DFT results

[Ce(C$_5$H$_7$O$_2$)(H$_2$O)$_6$]²⁺ dissolved in water, dodecahedral, doublet, ligand bound by 2 carbonyl O; ligand, in any protonation state: acetylacetonate by B3LYP-D4/C-PCM with 12 explicit outer waters → mean bond length from Ce to the ligand's carbonyl O 2.452 Å, mean bond length from Ce to water 2.604 Å, number of hydrogen bonds donated to the outer waters 11, number of hydrogen bonds accepted from the outer waters 5